DFT results

SnGe3Si6 (Imm2), -3% biaxial strain in the (100) plane / GFN1-xTB (tight binding) / wavenumber of the lowest-lying optical phonon at the Brillouin zone centre (negative if imaginary): 33.86 cm-1